Simulation summary

Within rVV10, LuHAt2 (P63/mmc) is found to have a G_VRH of 14.44 GPa, an isotropic Young's modulus in the Voigt–Reuss–Hill (VRH) scheme of 37.25 GPa, a C11 of 76.12 GPa, a C12 of 27.06 GPa and a C13 of 9.97 GPa. monoclinic Al3 As1 P1 Sb1 (Cm, No. 8) was studied in PET-OMAD-S (machine-learned potential), where its G_VRH equals 35.29 GPa, its isotropic Young's modulus in the Voigt–Reuss–Hill (VRH) scheme equals 89.68 GPa, its isotropic Poisson ratio (VRH) equals 0.271, its Vickers hardness (empirical model) equals 5.329 GPa, its longitudinal wave speed c_L in a polycrystal equals 5.596 km/s and its transverse sound velocity v_t of the polycrystalline aggregate equals 3.139 km/s. rhombohedral Hf2 N2 Ti1 (R-3m, No. 166) was studied in HSE06, where its G_VRH equals 148.2 GPa, its isotropic Young's modulus in the Voigt–Reuss–Hill (VRH) scheme equals 363.6 GPa, its C11 equals 425.1 GPa, its C12 equals 90.38 GPa, its C13 equals 135.4 GPa and its C33 equals 422.7 GPa. Within PET-OMat-S (machine-learned potential), cubic As1 Mg1 Pt1 (F-43m, No. 216) is found to have a G_VRH of 19.35 GPa, an isotropic Young's modulus in the Voigt–Reuss–Hill (VRH) scheme of 54.29 GPa, a C11 of 107.2 GPa, a C12 of 85.60 GPa, a C44 of 28.62 GPa and an isotropic Poisson ratio (VRH) of 0.403. tetragonal Cu2 Li1 P1 Se4 (I-42m, No. 121) was studied in PET-MAD-S 1.6+D3(BJ) (machine-learned potential), where its G_VRH equals 21.76 GPa, its isotropic Young's modulus in the Voigt–Reuss–Hill (VRH) scheme equals 57.71 GPa, its C11 equals 75.45 GPa, its C12 equals 43.73 GPa, its C13 equals 47.76 GPa and its C33 equals 68.97 GPa. hexagonal Cu1 Mo1 Ni1 (P-6m2, No. 187) was studied in EAM (force field), where its G_VRH equals 44.94 GPa, its isotropic Young's modulus in the Voigt–Reuss–Hill (VRH) scheme equals 120.5 GPa, its C11 equals 214.3 GPa, its C12 equals 99.00 GPa, its C13 equals 63.21 GPa and its C33 equals 252.7 GPa. rhombohedral ordered In0.5Ga0.25Al0.25Sb (R3m, No. 160) was studied in PBEsol, where its G_VRH equals 23.60 GPa, its isotropic Young's modulus in the Voigt–Reuss–Hill (VRH) scheme equals 60.61 GPa, its C11 equals 81.18 GPa, its C12 equals 31.92 GPa, its C13 equals 26.39 GPa and its C33 equals 89.12 GPa. Within PBEsol, triclinic Br5 Cl1 Lu1 Rb3 (P1, No. 1) is found to have a G_VRH of 4.81 GPa, an isotropic Young's modulus in the Voigt–Reuss–Hill (VRH) scheme of 12.83 GPa, a maximum zone-centre phonon frequency ω_max of the modelled cell of 242.1 cm^-1, an excess enthalpy over a mechanical mixture of R-3 Rb3LuCl6 and R-3 Rb3LuBr6 of -2.124 meV per atom, an isotropic Poisson ratio (VRH) of 0.335 and a longitudinal wave speed c_L in a polycrystal of 2.253 km/s. rhombohedral Br2 Fr1 K1 (R-3m, No. 166) was studied in PET-MAD-S 1.6+D3(BJ) (machine-learned potential), where its G_VRH equals 6.99 GPa, its isotropic Young's modulus in the Voigt–Reuss–Hill (VRH) scheme equals 17.68 GPa, its C11 equals 21.11 GPa, its C12 equals 6.14 GPa, its C13 equals 9.21 GPa and its C33 equals 21.91 GPa. Within PBEsol, tetragonal Cu1 Na2 P1 S4 (I-4, No. 82) is found to have a G_VRH of 9.79 GPa, an isotropic Young's modulus in the Voigt–Reuss–Hill (VRH) scheme of 26.92 GPa, a C11 of 69.84 GPa, a C12 of 30.90 GPa, a C13 of 35.11 GPa and a C33 of 31.58 GPa. Within PET-MAD-S 1.6+D3(BJ) (machine-learned potential), tetragonal Cl5 Cs2 I1 Sn1 (I4mm, No. 107) is found to have a G_VRH of 7.41 GPa, an isotropic Young's modulus in the Voigt–Reuss–Hill (VRH) scheme of 18.81 GPa, a C11 of 23.88 GPa, a C12 of 6.52 GPa, a C13 of 10.71 GPa and a C33 of 18.47 GPa. cubic platinum disulfide (PtS2) (Fd-3m, No. 227) was studied in r2SCAN, where its G_VRH equals 30.44 GPa, its isotropic Young's modulus in the Voigt–Reuss–Hill (VRH) scheme equals 78.10 GPa, its C11 equals 86.32 GPa, its C12 equals 46.82 GPa and its C44 equals 40.67 GPa. Within rev-vdW-DF2, monoclinic Pt1 S2 Se2 Ti1 (Cm, No. 8) is found to have a G_VRH of 22.93 GPa, an isotropic Young's modulus in the Voigt–Reuss–Hill (VRH) scheme of 57.82 GPa and an isotropic Poisson ratio (VRH) of 0.261. NaBVO4 (I-4) was studied in HISS, where its G_VRH equals 37.41 GPa, its isotropic Young's modulus in the Voigt–Reuss–Hill (VRH) scheme equals 97.04 GPa, its C11 equals 135.8 GPa, its C12 equals 44.08 GPa, its C13 equals 54.75 GPa and its C33 equals 139.4 GPa. Within SevenNet-l3i5 (machine-learned potential), SrHfPt2 (P4/mmm) is found to have a G_VRH of 28.25 GPa, an isotropic Young's modulus in the Voigt–Reuss–Hill (VRH) scheme of 77.73 GPa, a C11 of 150.8 GPa, a C12 of 81.75 GPa, a C13 of 71.36 GPa and a C33 of 190.7 GPa. monoclinic Mo2 N4 Ru2 Ti3 V1 (C2, No. 5) was studied in PET-MAD-S 1.6 (machine-learned potential), where its G_VRH equals 94.54 GPa, its isotropic Young's modulus in the Voigt–Reuss–Hill (VRH) scheme equals 246.6 GPa, its maximum zone-centre phonon frequency ω_max of the modelled cell equals 661.2 cm^-1, its excess enthalpy over a mechanical mixture of Imm2 Ti2MoRuN2 and Imm2 V2MoRuN2 equals 6.492 meV per atom, its isotropic Poisson ratio (VRH) equals 0.304 and its longitudinal wave speed c_L in a polycrystal equals 6.596 km/s. tetragonal Al6 Ni1 Pt4 Rh1 (I4/mmm, No. 139) was studied in PET-OMat-S (machine-learned potential), where its G_VRH equals 38.30 GPa, its isotropic Young's modulus in the Voigt–Reuss–Hill (VRH) scheme equals 105.3 GPa, its C11 equals 219.8 GPa, its C12 equals 110.5 GPa, its C13 equals 137.6 GPa and its C33 equals 131.9 GPa. Within GFN1-xTB (tight binding), tetragonal ordered InP0.8As0.2 (I-4m2, No. 119) is found to have a G_VRH of 22.87 GPa, an isotropic Young's modulus in the Voigt–Reuss–Hill (VRH) scheme of 61.36 GPa, a C11 of 100.8 GPa, a C12 of 38.96 GPa, a C13 of 53.73 GPa and a C33 of 85.65 GPa. Within MACE-MPA-0 (machine-learned potential), orthorhombic C2 N2 Nb1 Ti3 (Cmmm, No. 65) is found to have a G_VRH of 192.7 GPa, an isotropic Young's modulus in the Voigt–Reuss–Hill (VRH) scheme of 476.5 GPa, an isotropic Poisson ratio (VRH) of 0.237, a longitudinal wave speed c_L in a polycrystal of 9.713 km/s, a transverse sound velocity v_t of the polycrystalline aggregate of 5.706 km/s and a θ_D from the mean sound velocity of 870.5 K. Within SevenNet-l3i5 (machine-learned potential), tetragonal Al2 Co1 La1 Zn1 (P4/mmm, No. 123) is found to have a G_VRH of 36.38 GPa, an isotropic Young's modulus in the Voigt–Reuss–Hill (VRH) scheme of 95.08 GPa, a C11 of 202.0 GPa, a C12 of 32.75 GPa, a C13 of 20.63 GPa and a C33 of 187.6 GPa. tetragonal cadmium diarsenide (CdAs2) (I4_122, No. 98) was studied in PET-OMAD-S (machine-learned potential), where its G_VRH equals 18.68 GPa, its isotropic Young's modulus in the Voigt–Reuss–Hill (VRH) scheme equals 48.70 GPa, its C11 equals 46.79 GPa, its C12 equals 33.80 GPa, its C13 equals 35.68 GPa and its C33 equals 80.60 GPa. monoclinic Ca1 Cd2 Cs2 Te4 (C2/m, No. 12) was studied in PET-MAD-S 1.6 (machine-learned potential), where its G_VRH equals 12.62 GPa, its isotropic Young's modulus in the Voigt–Reuss–Hill (VRH) scheme equals 31.29 GPa, its isotropic Poisson ratio (VRH) equals 0.240, its longitudinal wave speed c_L in a polycrystal equals 2.715 km/s, its transverse sound velocity v_t of the polycrystalline aggregate equals 1.588 km/s and its θ_D from the mean sound velocity equals 155.4 K. Within LDA, tetragonal Al2 As2 Ga1 P1 (I-4m2, No. 119) is found to have a G_VRH of 44.23 GPa, an isotropic Young's modulus in the Voigt–Reuss–Hill (VRH) scheme of 112.2 GPa, a C11 of 149.1 GPa, a C12 of 33.70 GPa and a C13 of 60.61 GPa. Within PET-OMat-S (machine-learned potential), SnSiSe4 (I-4) is found to have a G_VRH of 8.25 GPa, an isotropic Young's modulus in the Voigt–Reuss–Hill (VRH) scheme of 20.09 GPa, a C11 of 23.40 GPa, a C12 of -1.11 GPa, a C13 of 11.80 GPa and a C33 of 21.67 GPa. Within SevenNet-0 (machine-learned potential), Pd6GeSi2 (P-62m) (remark: doubtful: it relaxed to a cell whose proportions differ from the given one's by over 8%) is found to have a G_VRH of 21.04 GPa, an isotropic Young's modulus in the Voigt–Reuss–Hill (VRH) scheme of 60.42 GPa, a C11 of 192.2 GPa, a C12 of 165.8 GPa, a C13 of 140.9 GPa and a C33 of 162.3 GPa. hexagonal Ag1 Ba2 Cu1 P2 (P-6m2, No. 187) was studied in PET-OMat-S (machine-learned potential), where its G_VRH equals 31.51 GPa, its isotropic Young's modulus in the Voigt–Reuss–Hill (VRH) scheme equals 78.97 GPa, its C11 equals 102.3 GPa, its C12 equals 38.06 GPa, its C13 equals 28.65 GPa and its C33 equals 87.35 GPa. CaCsSCl (R3m) was studied in LDA, where its G_VRH equals 16.83 GPa, its isotropic Young's modulus in the Voigt–Reuss–Hill (VRH) scheme equals 43.94 GPa, its C11 equals 53.86 GPa, its C12 equals 27.19 GPa and its C13 equals 26.32 GPa. Within SevenNet-0 (machine-learned potential), hexagonal Al1 O3 P1 Sr3 (P6_3/mmc, No. 194) is found to have a G_VRH of 20.24 GPa, an isotropic Young's modulus in the Voigt–Reuss–Hill (VRH) scheme of 51.89 GPa, a C11 of 77.52 GPa, a C12 of 38.24 GPa, a C13 of 17.44 GPa and a C33 of 62.80 GPa. BaSrAg2P2 (P-3m1) was studied in PET-MAD-S 1.6 (machine-learned potential), where its G_VRH equals 36.61 GPa, its isotropic Young's modulus in the Voigt–Reuss–Hill (VRH) scheme equals 90.13 GPa, its C11 equals 124.5 GPa, its C12 equals 34.95 GPa, its C13 equals 29.36 GPa and its C33 equals 79.21 GPa. Within MACE-MPA-0 (machine-learned potential), tetragonal Al2 F4 V1 (I4/mmm, No. 139) is found to have a G_VRH of 26.17 GPa, an isotropic Young's modulus in the Voigt–Reuss–Hill (VRH) scheme of 67.67 GPa, a C11 of 141.1 GPa, a C12 of 33.79 GPa, a C13 of 23.04 GPa and a C33 of 74.24 GPa. Within MACE-MPA-0 (machine-learned potential), trigonal Ga2 Pt2 Zn1 (P-3m1, No. 164) is found to have a G_VRH of 42.24 GPa, an isotropic Young's modulus in the Voigt–Reuss–Hill (VRH) scheme of 114.5 GPa, a C11 of 175.2 GPa, a C12 of 93.94 GPa, a C13 of 107.9 GPa and a C33 of 231.8 GPa. VW3CN3 (Amm2) was studied in MACE-MPA-0 (machine-learned potential), where its G_VRH equals 171.6 GPa, its isotropic Young's modulus in the Voigt–Reuss–Hill (VRH) scheme equals 449.6 GPa, its isotropic Poisson ratio (VRH) equals 0.310, its longitudinal wave speed c_L in a polycrystal equals 6.673 km/s, its transverse sound velocity v_t of the polycrystalline aggregate equals 3.502 km/s and its θ_D from the mean sound velocity equals 546.0 K.